Within BEEF-vdW, LuSc3Ni2Ga2 (I4mm) (remark: doubtful: it includes the strain energy of another functional's geometry) is found to have a mixing enthalpy with respect to P4/mmm Sc2NiGa and P4/mmm Lu2NiGa of 5.591 meV/atom.